Q: What does DFT-PBEsol give for cubic Ca$_6$HfO$_8$ in No. 225?
A: The lowest optical-branch frequency at the BZ center (negative for an imaginary mode) is 117.7 1/cm, the orientationally averaged electronic relative permittivity ε$_r$,∞ is 3.684, the long-wavelength index of refraction (isotropic average) is 1.919 and the n$_e$ − n$_o$ is 0.000.

Task: estimate the r2SCAN+D3(BJ) result for rhombohedral In$_3$GaSe$_2$S$_2$ in No. 160 (+1.5% uniaxial strain along [11-20]).
Answer: atomic volume 27 A^3/atom

Task: estimate the DFT-HSE06 result for orthorhombic SrAgAsO$_4$ in No. 63.
Answer: calculated energy gap 3.2 eV

Q: What does DFT-PBEsol give for monoclinic Cu$_2$CdPbS$_2$Se$_2$ in No. 5 (on the lattice of Cu2CdGeS2Se2)?
A: The lowest optical-branch frequency at the BZ center (negative for an imaginary mode) is 24.79 1/cm.

Task: estimate the HISS+SOC result for orthorhombic AgScSnS$_4$ in No. 74.
Answer: calculated energy gap 1.3 eV

Q: What does DFT-r2SCAN give for triclinic BaPtSe$_6$ in No. 2?
A: The atomic volume is 34 A^3/atom.

Q: What does LAK give for GaAl3As2BiSb in Cm (remark: doubtful: it includes the strain energy of another functional's geometry)?
A: The energy of mixing ΔE$_{mix}$ (reference states: GaAl$_3$As$_2$Sb$_2$ and GaAl$_3$As$_2$Bi$_2$, both in space group Cm) is 3.812 meV/atom.

Q: What does PET-MAD-S 1.6 (machine-learned potential) give for orthorhombic ditantalum pentoxide in No. 59 (+2% uniaxial strain along [001], other dimensions held)?
A: The strain energy per atom is 5.762 meV/atom and the axial stress under uniaxial loading (tensile positive) is 6.166 GPa.